DFT results

Task: estimate the GGA-PBEsol result for triclinic ordered PdTe0.25Se0.75S (P1, No. 1).
Answer: energy of mixing from PdSeS and PdTeS in the Pca21 structure 5.350 meV/atom